Compound & Space group & Theory & Remark & Result \\
\hline
Li$_{2}$MgF$_{4}$ & Imma, no. 74 & r2SCAN & - & net magnetic moment μ 0.00 μB per atom \\
Ba$_{3}$VO$_{3}$(BO$_{3}$) & P2$_{1}$, no. 4 & r2SCAN+U & the magnetic order is undecided & net magnetic moment μ 0.18 μB per atom \\
K$_{3}$NpF$_{8}$ & I4/mmm, no. 139 & r2SCAN & - & mass per unit volume 4.13 g/cm³; formation energy ΔE$_{cp}$ relative to the most competing phases -28 meV/atom; E$_{coh}$ 4.57 eV atom⁻¹ \\
KZnCrO$_{3}$ & R3m, no. 160 & r2SCAN & the magnetic order is undecided & net magnetic moment μ 0.50 μB per atom \\
Y$_{2}$WOs$_{3}$ & P6$_{3}$/mmc, no. 194 & PBE & - & mass per unit volume 13.90 g/cm³; E$_{coh}$ 7.26 eV atom⁻¹; density of states at the Fermi level 1.12 per eV per atom \\
rhodium triarsenide & Im-3, no. 204 & PBE & - & formation energy from the elements -0.44 eV atom⁻¹ \\
Ruddlesden–Popper Li$_{2}$SrTa$_{2}$O$_{7}$ & Cmcm, no. 63 & r2SCAN & - & net magnetic moment μ 0.00 μB per atom \\
La$_{2}$Co$_{2}$O$_{5}$ & I-42m, no. 121 & r2SCAN & - & max. atomic moment 2.23 μB; magnetization 0.00 T; lowest energy among non-FM spin configurations, referenced to FM -93 meV per magnetic atom \\